Relaxed structures from a DFT study of these cases:
- an O vacancy with added S near the interface of HfO2/SiO2 on Si(001)
- an O vacancy near the interface of HfO2/SiO2 on Si(001)

They can include metastable forms and reference structures, such as a clean host or a free molecule. Learned potentials proposed many of the starting structures, and made any amorphous part.

A periodic cell (H4Hf33O129SSi122), relaxed in r2SCAN:
289
Lattice="10.8885 0 0 0 10.8885 0 1.0762 -0.3654 37.9438" pbc="T T T"
O 2.873 2.71 0.099
O 8.335 8.09 0.155
Si 4.049 3.837 0.278
Si 9.474 9.249 0.257
Si 1.611 1.717 0.4
Si 2.015 7.029 0.371
Si 4.111 9.365 0.405
Si 7.216 6.952 0.476
Si 7.524 1.781 0.557
Si 9.193 3.558 0.591
Si 0.253 8.124 1.534
Si 2.834 0.029 1.601
Si 5.685 2.756 1.642
Si 8.49 -0.002 1.701
Si 3.039 5.44 1.711
Si 5.642 8.17 1.723
Si 0.114 2.74 1.836
Si 8.317 5.365 1.782
Si 4.279 1.354 2.967
Si 9.794 6.771 2.988
Si 1.539 9.507 2.993
Si 7.039 9.549 3.031
Si 1.57 4.132 3.059
Si 4.356 6.779 3.119
Si 9.794 1.27 3.182
Si 6.938 4.08 3.15
Si 5.635 -0.001 4.375
Si 2.934 2.712 4.369
Si 8.357 2.679 4.435
Si 0.222 5.46 4.431
Si 8.409 8.146 4.353
Si 2.922 8.16 4.38
Si 5.653 5.441 4.53
Si 0.259 10.808 4.489
Si 1.612 1.343 5.783
Si 6.984 1.335 5.778
Si 4.255 4.052 5.798
Si 9.744 4.061 5.772
Si 1.576 6.811 5.777
Si 7.073 6.815 5.792
Si 4.294 9.514 5.759
Si 9.727 9.473 5.792
Si 8.36 -0.024 7.125
Si 0.221 2.693 7.135
Si 5.634 2.697 7.138
Si 2.914 5.436 7.14
Si 11.083 8.118 7.147
Si 5.681 8.168 7.131
Si 2.954 -0.014 7.155
Si 8.399 5.423 7.154
Si 4.312 1.345 8.532
Si 9.715 1.343 8.494
Si 1.57 4.068 8.507
Si 7.003 4.058 8.484
Si 4.321 6.776 8.475
Si 9.751 6.765 8.545
Si 1.551 9.491 8.47
Si 7.027 9.525 8.523
Si 11.051 -0.067 9.826
Si 2.952 8.148 9.797
Si 5.686 0.007 9.896
Si 2.956 2.735 9.87
Si 8.343 2.711 9.866
Si 5.661 5.407 9.862
Si 11.099 5.386 9.902
Si 8.375 8.143 9.882
Si 1.542 1.321 11.097
Si 1.646 6.757 11.169
Si 6.993 6.783 11.224
Si 4.295 9.503 11.168
Si 7.029 1.37 11.305
Si 4.345 4.06 11.294
Si 9.673 4.063 11.263
Si 9.713 9.496 11.278
Si 2.941 0.037 12.451
Si 11.012 2.55 12.473
Si 11.194 8.108 12.505
Si 2.977 5.447 12.618
Si 5.615 8.138 12.552
Si 8.294 -0.068 12.679
Si 5.702 2.734 12.739
Si 8.359 5.506 12.653
Si 1.544 3.918 13.689
Si 1.67 9.508 13.799
Si 9.92 6.783 13.946
Si 9.76 1.201 14.022
Si 4.262 1.283 13.972
Si 4.28 6.866 14.042
Si 6.889 9.449 14.012
Si 7.055 4.178 14.125
Si 2.552 2.389 15.104
Si 11.034 5.081 15.079
O 9.462 7.888 15.053
Si 8.774 2.947 15.23
Si 5.076 10.352 15.209
Si 0.53 -0.011 15.293
Si 3.311 8.681 15.25
Si 5.815 5.798 15.451
O 1.519 1.246 15.676
O 9.96 3.987 15.789
Si 8.245 8.75 15.828
H 1.015 5.647 16.14
O 2.911 3.216 16.47
H 5.459 -0.155 16.602
O 8.181 2.229 16.583
S 6.967 7.127 16.648
O 4.859 5.21 16.681
O 11.304 10.035 16.735
O 2.578 8.463 16.757
O 10.014 5.891 17.702
Si 1.408 9.136 17.662
O 6.43 3.614 17.939
Si 7.779 2.752 18.038
Si 2.525 3.225 18.02
Si 5.173 4.611 18.131
O 0.992 3.83 18.253
Si 10.417 4.475 18.448
O 0.589 7.944 18.485
O 2.599 1.742 18.623
O 9.137 3.515 18.63
O 3.74 4.067 18.718
O 2.091 10.047 18.83
Si 10.328 6.921 18.922
O 7.329 1.556 18.989
O 5.754 5.591 19.302
Si 2.084 0.581 19.606
O 9.149 7.665 19.754
O 10.59 5.443 19.915
O 0.574 0.977 20.011
O 6.58 10.122 19.986
Si 7.451 0.593 20.251
O 9.033 0.304 20.427
Si 6.304 5.277 20.781
O 2.979 0.547 20.957
Si 10.271 1.117 21.061
O 7.811 4.768 21.093
Si 9.214 8.12 21.32
Hf 5.924 8.849 21.289
O 10.011 2.706 21.386
O 5.282 4.209 21.487
O 6.283 6.749 21.49
O 7.007 1.27 21.648
O 10.365 9.131 21.6
Hf 9.733 4.611 21.739
O 3.209 5.792 21.689
O 4.076 8.292 21.922
O 7.812 8.632 22.036
O 2.844 3.168 22.21
Si 3.874 4.406 22.218
O 9.416 6.736 22.206
O 1.479 7.731 22.19
Si 2.95 7.223 22.392
O 10.659 0.502 22.522
O 5.36 10.313 22.588
Hf 3.141 1.078 22.841
O 11.307 4.835 23.061
Hf 11.536 9.318 23.182
Hf 7.549 6.655 23.272
O 2.518 10.008 23.314
Hf 6.581 0.865 23.524
O 4.916 1.997 23.604
O 1.516 1.825 23.749
O 8.881 4.857 23.814
O 6.479 5.041 23.832
O 3.832 4.638 23.871
O 8.474 2.008 23.962
O 5.859 7.632 24.037
O 3.313 7.243 24.061
Hf 4.413 9.21 24.114
Hf 1.822 3.847 24.168
Hf 10.424 1.487 24.311
Hf 10.42 6.072 24.662
O 11.434 7.864 24.663
O 8.673 7.432 24.766
O 10.712 10.486 24.841
O 6.194 10.167 24.887
O 3.7 0.373 25.044
Hf 7.528 3.624 24.971
Hf 5.041 5.951 24.996
O 11.03 3.191 25.328
O 1.379 5.53 25.4
O 6.624 1.701 25.512
Hf 4.571 2.227 25.72
O 2.739 3.021 25.89
O 5.615 4.03 25.929
Hf 2.149 7.334 26.005
O 3.714 8.799 26.025
O 6.688 6.292 26.337
O 3.752 6.043 26.508
O 8.562 9.761 26.485
O 9.813 6.027 26.562
Hf 6.776 -0.249 26.751
O 1.433 0.778 26.844
Hf 8.29 7.593 26.76
O 9.887 1.414 26.851
O 8.037 3.772 26.857
O 1.312 9.122 26.892
Hf 10.48 10.31 26.87
Hf 3.012 10.494 26.897
Hf 1.007 2.729 27.189
O 4.729 0.882 27.326
O 6.483 8.814 27.551
Hf 6.543 4.911 27.877
O 10.016 8.041 27.937
O 1.953 6.903 28.078
O 7.29 1.127 28.164
O 10.41 3.903 28.171
Hf 8.903 2.461 28.31
O 2.293 3.811 28.314
O 4.945 3.669 28.443
Hf 3.415 5.499 28.499
O 8.073 6.185 28.517
Hf 9.998 5.854 28.697
O 5.265 6.384 28.848
O 2.793 9.746 28.867
O 10.638 10.371 28.909
Hf 0.875 8.521 28.994
Hf 5.633 1.881 29.202
O 0.964 1.892 29.323
O 7.36 3.464 29.354
Hf 5.79 8.331 29.393
O 5.447 10.501 29.656
O 3.759 1.52 29.87
O 11.054 6.958 30.075
O 9.317 1.883 30.215
Hf 2.398 2.988 30.203
O 2.924 5.125 30.374
O 7.415 8.205 30.351
Hf 3.643 10.379 30.52
Hf 10.938 0.524 30.605
O 9.582 4.669 30.704
O 4.42 8.479 30.872
O 0.949 9.371 30.892
O 5.882 2.53 31.21
Hf 7.973 3.264 31.361
O 1.986 0.876 31.588
O 1.085 3.685 31.648
Si 10.607 4.51 31.937
Si 7.739 8.409 31.924
O 7.095 4.939 32.035
O 3.54 3.393 32.053
O 9.198 7.846 32.189
Hf 11.187 7.881 32.152
O 9.908 0.119 32.271
O 2.42 7.223 32.25
O 7.495 9.961 32.278
Si 4.872 2.615 32.499
Hf 2.546 5.195 32.465
O 7.834 1.717 32.573
O 11.268 5.824 32.592
O 6.524 7.597 32.734
O 3.243 9.85 32.685
O 4.3 1.123 32.845
Si 8.425 0.26 32.903
O 4.747 5.951 32.921
Si 2.784 0.49 32.983
O 9.774 3.603 33.031
Hf 4.077 7.96 32.965
Si 6.4 5.94 33.069
O 5.47 3.325 33.834
O 11.204 8.734 33.925
O 1.949 0.785 34.292
O 2.459 5.203 34.413
O 8.262 0.078 34.517
O 7.209 5.832 34.476
Si 9.996 3.441 34.705
O 3.433 7.613 34.805
O 11.522 2.883 35.03
O 8.793 2.514 35.212
O 9.657 4.918 35.246
O 9.268 7.466 35.213
O 3.501 2.547 35.289
Si 1.971 1.962 35.428
Si 5.128 2.804 35.368
Si 2.454 6.452 35.444
Si 10.76 8.142 35.36
Si 7.821 1.248 35.546
O 6.208 1.57 35.495
Si 8.5 6.058 35.458
O 11.832 6.98 35.695
O 5.452 3.803 36.61
O 10.817 9.217 36.598
O 1.876 1.267 36.882
O 2.869 5.876 36.898
O 7.876 5.98 36.949
O 8.177 0.784 37.035
H 5.833 9.572 37.134
H 10.738 3.603 37.193
O 4.106 7.865 37.859

A periodic cell (H4Hf33O129SSi122, charge +2), relaxed in r2SCAN:
289
Lattice="10.8885 0 0 0 10.8885 0 1.0762 -0.3654 37.9438" pbc="T T T"
O 2.87 2.737 0.181
Si 4.053 3.858 0.245
O 8.343 8.115 0.233
Si 9.485 9.268 0.219
Si 2.031 7.04 0.323
Si 1.605 1.734 0.385
Si 4.135 9.39 0.379
Si 7.538 1.799 0.517
Si 7.224 6.963 0.46
Si 9.216 3.585 0.565
Si 0.273 8.145 1.53
Si 2.856 0.052 1.598
Si 5.704 2.781 1.639
Si 8.508 0.025 1.697
Si 3.05 5.464 1.71
Si 5.659 8.197 1.728
Si 0.117 2.767 1.846
Si 8.34 5.378 1.784
Si 4.3 1.379 2.949
Si 1.588 4.155 3.044
Si 9.814 6.793 2.969
Si 1.557 9.531 2.975
Si 7.064 9.573 3.018
Si 6.953 4.102 3.139
Si 4.366 6.807 3.103
Si 9.803 1.295 3.177
Si 5.661 0.029 4.374
Si 2.957 2.736 4.372
Si 8.373 2.708 4.443
Si 0.239 5.486 4.433
Si 2.938 8.192 4.384
Si 8.433 8.166 4.363
Si 5.666 5.465 4.525
Si 0.281 10.833 4.485
Si 4.316 9.545 5.746
Si 1.631 1.368 5.773
Si 7.008 1.359 5.774
Si 4.279 4.078 5.793
Si 9.762 4.09 5.764
Si 1.597 6.839 5.769
Si 7.081 6.835 5.784
Si 9.765 9.494 5.787
Si 8.39 -0.007 7.122
Si 0.242 2.724 7.136
Si 5.663 2.724 7.147
Si 2.936 5.466 7.144
Si 5.69 8.19 7.14
Si 2.98 0.015 7.158
Si 8.416 5.45 7.159
Si 0.237 8.154 7.169
Si 4.339 1.37 8.525
Si 9.746 1.359 8.477
Si 1.588 4.105 8.494
Si 7.028 4.084 8.489
Si 4.324 6.809 8.489
Si 9.768 6.802 8.528
Si 1.608 9.525 8.495
Si 7.053 9.542 8.505
Si 11.092 -0.027 9.84
Si 5.719 0.018 9.891
Si 8.375 2.712 9.863
Si 2.979 2.772 9.855
Si 5.677 5.441 9.872
Si 11.115 5.433 9.894
Si 2.987 8.181 9.876
Si 8.4 8.173 9.888
Si 1.596 1.362 11.093
Si 9.711 4.074 11.217
Si 1.602 6.818 11.205
Si 7.024 6.809 11.222
Si 4.397 9.52 11.231
Si 7.051 1.37 11.288
Si 4.345 4.096 11.275
Si 9.741 9.533 11.269
Si 2.998 0.075 12.453
Si 11.088 2.632 12.473
Si 2.976 5.51 12.594
Si 8.357 5.459 12.61
Si 11.135 8.156 12.599
Si 8.364 -0.026 12.689
Si 5.705 2.733 12.687
Si 5.744 8.159 12.675
Si 1.557 4.042 13.712
Si 1.707 9.563 13.77
Si 4.323 1.307 13.97
Si 9.815 1.29 13.961
Si 9.76 6.795 13.957
Si 4.267 6.894 14.034
Si 7.037 4.131 14.062
Si 7.083 9.498 14.161
Si 2.636 2.517 15.095
Si 10.979 5.168 15.114
Si 0.597 0.121 15.227
Si 8.751 2.95 15.231
Si 3.349 8.752 15.248
Si 5.167 10.392 15.269
Si 5.712 5.65 15.386
Si 8.436 7.991 15.527
O 1.578 1.37 15.553
O 9.884 4.057 15.674
H 0.898 5.794 16.179
O 2.966 3.319 16.445
O 8.163 2.179 16.528
S 6.901 6.962 16.533
O 11.347 10.212 16.639
H 5.444 -0.083 16.672
O 4.868 5.15 16.683
O 2.604 8.604 16.712
O 9.275 8.308 16.905
Si 1.427 9.309 17.616
O 6.378 3.464 17.868
O 10.05 5.951 17.933
Si 7.806 2.713 18.031
Si 2.496 3.339 18.001
O 0.98 3.941 18.079
Si 5.2 4.538 18.154
Si 9.925 7.547 18.216
O 0.523 8.178 18.322
O 2.607 1.837 18.538
O 9.136 3.544 18.473
Si 10.438 4.528 18.648
O 3.726 4.135 18.718
O 2.12 10.199 18.754
O 7.452 1.484 18.976
O 5.874 5.502 19.261
Si 2.087 0.717 19.568
O 9.063 7.783 19.586
O 11.441 1.157 19.878
O 6.627 10.07 19.971
O 10.671 4.79 20.205
Si 7.509 0.527 20.27
O 9.101 0.223 20.448
Si 6.353 5.173 20.788
O 2.958 0.611 20.906
O 7.801 4.519 21.048
Si 10.369 0.996 21.056
Si 9.197 7.999 21.204
Hf 5.968 8.802 21.315
O 5.261 4.143 21.438
O 6.359 6.659 21.458
O 7.055 1.21 21.648
O 10.365 8.954 21.584
O 3.24 5.756 21.658
Hf 9.684 4.451 21.83
O 10.025 2.409 21.853
O 4.116 8.235 21.86
O 9.297 6.576 22.034
O 7.846 8.568 22.013
O 2.828 3.145 22.185
Si 3.87 4.366 22.199
O 1.526 7.686 22.16
O 11.019 0.274 22.352
Si 2.994 7.183 22.364
O 5.373 10.284 22.579
Hf 3.143 1.041 22.83
O 11.27 4.805 23.131
Hf 0.679 9.229 23.133
Hf 7.569 6.643 23.299
O 2.568 9.953 23.293
Hf 6.563 0.853 23.542
O 4.897 1.976 23.596
O 1.567 1.813 23.742
O 6.457 5.02 23.804
O 3.825 4.61 23.853
O 8.843 4.866 23.916
Hf 10.418 1.539 23.959
O 8.394 1.995 23.987
O 3.336 7.213 24.04
O 5.868 7.626 23.998
Hf 4.422 9.196 24.122
Hf 1.829 3.832 24.169
Hf 10.415 6.027 24.721
O 11.441 7.826 24.665
O 10.619 10.606 24.738
O 8.712 7.445 24.762
O 6.202 10.149 24.893
O 3.701 0.35 25.048
Hf 7.489 3.614 24.999
Hf 5.03 5.936 24.97
O 10.978 3.082 25.256
O 6.576 1.675 25.548
O 1.366 5.483 25.454
Hf 4.536 2.213 25.733
O 2.703 3.012 25.895
O 5.58 4.022 25.918
Hf 2.143 7.317 26.001
O 3.705 8.775 26.024
O 6.684 6.28 26.312
O 3.748 6.025 26.499
O 8.591 9.764 26.51
O 9.767 5.987 26.592
Hf 6.808 -0.25 26.754
O 1.441 0.776 26.85
Hf 8.286 7.585 26.762
Hf 10.507 10.418 26.785
O 7.984 3.757 26.895
O 1.27 9.12 26.86
Hf 3.007 10.476 26.893
O 9.911 1.452 27.027
Hf 0.924 2.715 27.145
O 4.68 0.886 27.349
O 6.49 8.808 27.551
Hf 6.495 4.916 27.875
O 9.967 7.938 28.001
O 1.923 6.893 28.061
O 7.256 1.127 28.189
O 10.376 3.912 28.199
O 2.227 3.786 28.315
Hf 8.861 2.495 28.364
O 4.892 3.652 28.43
Hf 3.363 5.469 28.475
O 8.01 6.17 28.536
Hf 9.941 5.856 28.73
O 5.21 6.38 28.84
O 2.761 9.709 28.852
O 10.605 10.328 28.872
Hf 0.825 8.511 28.961
Hf 5.586 1.871 29.188
O 0.913 1.863 29.35
O 7.282 3.468 29.395
Hf 5.763 8.317 29.377
O 5.393 10.467 29.647
O 3.72 1.497 29.901
O 11.048 6.941 30.11
Hf 2.349 2.962 30.189
O 9.259 1.876 30.267
O 2.899 5.112 30.373
O 7.376 8.199 30.366
Hf 3.59 10.349 30.502
Hf 10.887 0.488 30.572
O 9.524 4.656 30.742
O 4.398 8.458 30.885
O 0.927 9.36 30.874
O 5.848 2.486 31.233
Hf 7.918 3.236 31.373
O 1.936 0.855 31.608
O 1.052 3.688 31.648
Si 10.572 4.5 31.949
Si 7.703 8.408 31.931
O 3.499 3.379 32.066
O 7.072 4.92 32.078
Hf 11.155 7.861 32.104
O 9.164 7.854 32.216
O 9.876 0.087 32.274
O 2.387 7.21 32.254
O 7.447 9.956 32.307
Hf 2.507 5.182 32.432
Si 4.825 2.592 32.498
O 7.809 1.716 32.647
O 11.227 5.813 32.616
O 3.213 9.835 32.698
O 6.497 7.589 32.756
Si 8.402 0.246 32.906
O 4.252 1.123 32.912
O 4.721 5.939 32.944
Hf 4.055 7.95 32.93
Si 2.743 0.47 32.984
O 9.77 3.586 33.07
Si 6.37 5.937 33.079
O 5.439 3.312 33.836
O 11.213 8.703 33.919
O 1.927 0.771 34.318
O 2.423 5.187 34.413
O 8.264 0.057 34.54
O 7.183 5.835 34.504
Si 9.985 3.435 34.713
O 3.418 7.617 34.816
O 11.507 2.881 35.089
O 8.801 2.508 35.281
Si 5.114 2.791 35.347
O 9.641 4.905 35.292
O 9.265 7.462 35.26
Si 10.768 8.124 35.334
Si 1.956 1.956 35.422
O 3.489 2.536 35.36
Si 8.488 6.052 35.445
Si 2.444 6.449 35.407
Si 7.815 1.239 35.532
O 6.202 1.573 35.535
O 11.834 6.983 35.763
O 5.442 3.803 36.605
O 10.808 9.222 36.586
O 1.863 1.27 36.907
O 2.886 5.875 36.886
O 8.152 0.768 37.048
O 7.873 5.99 36.966
H 5.858 9.597 37.117
H 10.811 3.674 37.206
O 4.127 7.885 37.884

A periodic cell (H4Hf33O129SSi122, charge +1, net moment 1 μB), relaxed in r2SCAN:
289
Lattice="10.8885 0 0 0 10.8885 0 1.0762 -0.3654 37.9438" pbc="T T T"
O 2.871 2.729 0.155
O 8.339 8.11 0.207
Si 9.482 9.264 0.231
Si 4.052 3.852 0.257
Si 2.027 7.041 0.34
Si 1.606 1.73 0.394
Si 4.13 9.385 0.392
Si 7.533 1.795 0.533
Si 7.221 6.963 0.47
Si 9.209 3.578 0.577
Si 0.267 8.143 1.526
Si 2.85 0.048 1.598
Si 5.699 2.778 1.637
Si 8.506 0.019 1.696
Si 3.049 5.46 1.705
Si 5.656 8.192 1.729
Si 0.119 2.762 1.843
Si 8.334 5.378 1.783
Si 4.296 1.375 2.954
Si 1.585 4.153 3.049
Si 9.81 6.79 2.974
Si 1.553 9.526 2.979
Si 7.061 9.57 3.024
Si 6.949 4.099 3.142
Si 4.363 6.8 3.108
Si 9.803 1.29 3.178
Si 5.656 0.025 4.372
Si 2.954 2.734 4.367
Si 8.371 2.703 4.435
Si 0.237 5.485 4.429
Si 2.935 8.186 4.378
Si 8.43 8.164 4.359
Si 5.665 5.462 4.523
Si 0.279 10.831 4.482
Si 4.312 9.54 5.747
Si 1.629 1.366 5.773
Si 7.006 1.357 5.773
Si 4.275 4.075 5.793
Si 9.758 4.087 5.762
Si 1.594 6.837 5.77
Si 7.079 6.834 5.786
Si 9.762 9.492 5.787
Si 8.388 -0.008 7.115
Si 0.239 2.722 7.128
Si 5.66 2.721 7.14
Si 2.933 5.465 7.137
Si 5.687 8.188 7.134
Si 2.978 0.013 7.152
Si 8.414 5.448 7.152
Si 0.235 8.152 7.163
Si 4.337 1.367 8.522
Si 9.744 1.357 8.474
Si 1.585 4.104 8.49
Si 7.026 4.082 8.486
Si 4.321 6.806 8.487
Si 9.766 6.799 8.527
Si 1.605 9.523 8.493
Si 7.051 9.541 8.502
Si 11.09 -0.028 9.832
Si 2.977 2.771 9.845
Si 5.716 0.016 9.883
Si 8.373 2.711 9.852
Si 5.674 5.439 9.862
Si 11.112 5.43 9.886
Si 2.984 8.179 9.868
Si 8.398 8.172 9.878
Si 1.592 1.363 11.088
Si 9.708 4.071 11.213
Si 1.598 6.816 11.201
Si 7.021 6.809 11.215
Si 4.392 9.521 11.228
Si 7.049 1.37 11.281
Si 4.342 4.096 11.269
Si 9.739 9.533 11.264
Si 2.996 0.075 12.439
Si 11.084 2.631 12.461
Si 2.973 5.508 12.584
Si 8.356 5.46 12.594
Si 11.133 8.159 12.589
Si 8.362 -0.024 12.677
Si 5.702 2.732 12.675
Si 5.74 8.156 12.663
Si 1.556 4.036 13.707
Si 1.706 9.568 13.766
Si 9.757 6.796 13.949
Si 4.32 1.306 13.961
Si 9.812 1.293 13.958
Si 4.265 6.888 14.029
Si 7.037 4.13 14.051
Si 7.082 9.499 14.149
Si 2.636 2.511 15.082
Si 10.973 5.167 15.095
Si 0.595 0.125 15.21
Si 8.749 2.955 15.213
Si 3.348 8.749 15.232
Si 5.162 10.385 15.253
Si 5.713 5.645 15.365
Si 8.431 7.994 15.509
O 1.579 1.369 15.563
O 9.88 4.061 15.679
H 0.888 5.793 16.166
O 2.972 3.313 16.439
O 8.161 2.189 16.521
S 6.895 6.965 16.52
O 11.339 10.218 16.633
H 5.432 -0.087 16.658
O 4.881 5.138 16.675
O 2.603 8.607 16.706
O 9.266 8.307 16.9
Si 1.422 9.314 17.596
O 6.381 3.457 17.9
O 10.05 5.954 17.942
Si 7.814 2.711 18.021
Si 2.502 3.341 17.989
O 0.986 3.943 18.081
Si 5.203 4.538 18.146
Si 9.923 7.553 18.203
O 0.519 8.187 18.318
O 2.609 1.845 18.547
O 9.14 3.542 18.481
Si 10.443 4.528 18.64
O 3.728 4.139 18.714
O 2.114 10.2 18.747
O 7.478 1.474 18.969
O 5.869 5.506 19.262
Si 2.082 0.716 19.558
O 9.068 7.788 19.586
O 11.435 1.156 19.876
O 6.628 10.072 19.974
O 10.673 4.784 20.203
Si 7.511 0.53 20.267
O 9.097 0.215 20.476
Si 6.349 5.17 20.783
O 2.947 0.608 20.904
Si 10.373 0.993 21.06
O 7.799 4.521 21.057
Si 9.197 7.997 21.201
Hf 5.969 8.797 21.305
O 5.26 4.141 21.44
O 6.354 6.654 21.462
O 7.044 1.22 21.641
O 10.358 8.954 21.602
O 3.238 5.756 21.661
Hf 9.686 4.451 21.821
O 10.029 2.406 21.861
O 4.119 8.234 21.871
O 9.299 6.574 22.034
O 7.841 8.561 22.01
O 2.824 3.146 22.186
Si 3.869 4.364 22.198
O 1.526 7.686 22.163
O 11.033 0.275 22.354
Si 2.994 7.182 22.368
O 5.382 10.275 22.576
Hf 3.137 1.039 22.823
O 11.269 4.804 23.133
Hf 0.681 9.23 23.138
Hf 7.568 6.635 23.296
O 2.572 9.952 23.296
Hf 6.561 0.853 23.534
O 4.893 1.97 23.591
O 1.569 1.813 23.749
O 6.456 5.015 23.807
O 3.825 4.606 23.854
O 8.843 4.864 23.92
Hf 10.419 1.539 23.959
O 8.394 1.99 23.986
O 3.335 7.209 24.043
O 5.869 7.618 24.006
Hf 4.426 9.191 24.119
Hf 1.828 3.831 24.171
Hf 10.414 6.027 24.72
O 11.44 7.826 24.669
O 10.619 10.605 24.739
O 8.709 7.442 24.761
O 6.203 10.149 24.891
Hf 7.49 3.61 25
Hf 5.03 5.931 24.973
O 3.701 0.348 25.052
O 10.978 3.08 25.259
O 6.574 1.674 25.543
O 1.365 5.482 25.456
Hf 4.534 2.209 25.729
O 2.703 3.011 25.897
O 5.58 4.019 25.921
Hf 2.144 7.316 26.004
O 3.705 8.773 26.023
O 6.683 6.278 26.316
O 3.748 6.022 26.501
O 8.591 9.763 26.511
O 9.767 5.989 26.593
Hf 6.808 -0.248 26.752
O 1.442 0.774 26.849
Hf 8.286 7.584 26.762
Hf 10.508 10.416 26.788
O 7.984 3.757 26.895
O 1.272 9.12 26.863
Hf 3.009 10.474 26.895
O 9.911 1.449 27.029
Hf 0.926 2.713 27.149
O 4.682 0.886 27.349
O 6.486 8.812 27.551
Hf 6.496 4.914 27.879
O 9.968 7.94 28.001
O 1.928 6.896 28.063
O 7.256 1.129 28.187
O 10.377 3.913 28.197
O 2.228 3.787 28.316
Hf 8.862 2.495 28.367
O 4.893 3.656 28.436
Hf 3.366 5.468 28.481
O 8.011 6.171 28.537
Hf 9.942 5.856 28.734
O 5.212 6.382 28.841
O 2.763 9.712 28.856
O 10.606 10.328 28.873
Hf 0.825 8.51 28.965
Hf 5.587 1.873 29.194
O 0.913 1.864 29.348
O 7.285 3.469 29.396
Hf 5.761 8.321 29.379
O 5.397 10.475 29.652
O 3.719 1.5 29.896
O 11.05 6.94 30.108
Hf 2.348 2.964 30.193
O 9.263 1.877 30.266
O 2.899 5.11 30.374
O 7.375 8.2 30.365
Hf 3.593 10.354 30.508
Hf 10.888 0.488 30.576
O 9.527 4.659 30.739
O 4.397 8.463 30.884
O 0.923 9.36 30.877
O 5.846 2.492 31.232
Hf 7.919 3.239 31.38
O 1.936 0.855 31.605
O 1.05 3.687 31.649
Si 7.703 8.405 31.932
Si 10.571 4.501 31.951
O 3.497 3.378 32.066
O 7.069 4.922 32.075
Hf 11.156 7.863 32.117
O 9.165 7.849 32.206
O 9.875 0.088 32.273
O 2.388 7.209 32.252
O 7.45 9.954 32.306
Hf 2.507 5.182 32.443
Si 4.825 2.593 32.502
O 7.805 1.711 32.635
O 11.228 5.813 32.615
O 3.207 9.834 32.695
O 6.496 7.588 32.754
Si 8.401 0.246 32.91
O 4.252 1.117 32.896
O 4.72 5.939 32.942
Hf 4.052 7.949 32.94
Si 2.741 0.47 32.986
O 9.763 3.588 33.065
Si 6.37 5.936 33.084
O 5.438 3.31 33.838
O 11.203 8.708 33.92
O 1.924 0.772 34.315
O 2.427 5.191 34.414
O 8.26 0.06 34.539
O 7.182 5.833 34.503
Si 9.982 3.435 34.716
O 3.413 7.616 34.812
O 11.505 2.879 35.076
O 9.259 7.462 35.247
O 3.486 2.536 35.341
O 8.792 2.508 35.266
O 9.637 4.907 35.283
Si 10.759 8.128 35.343
Si 1.954 1.954 35.429
Si 5.112 2.791 35.357
Si 2.441 6.45 35.42
Si 7.811 1.238 35.542
O 6.198 1.568 35.527
Si 8.485 6.054 35.455
O 11.826 6.979 35.745
O 5.442 3.802 36.607
O 10.807 9.221 36.589
O 1.864 1.267 36.904
O 2.879 5.88 36.891
O 8.156 0.772 37.049
O 7.869 5.989 36.967
H 5.856 9.591 37.128
H 10.789 3.653 37.206
O 4.124 7.881 37.876
